DFT results

crystal, system, functional, remark, adsorption energy before reaction (negative if bound) [eV], reaction energy (from the separated reactants to the separated products) [eV], "reaction energy (from the separated reactants to the adsorbed products, before desorption) [eV]", desorption energy of the gaseous product [eV]
F-covered amorphous SiO2 (4.1 F atoms/nm²), "ligand transfer F* + SiHCl(CH3)2 → Cl* + SiHF(CH3)2, which hands Cl to a top Si atom (originally bonded to 3 O and 1 F), 1.45 nm² surface cell", ωB97M-V//r²SCAN+rVV10, not checked against measurements; one patch of a glass that a learned potential made, -0.51, 0.16, -0.23, 0.39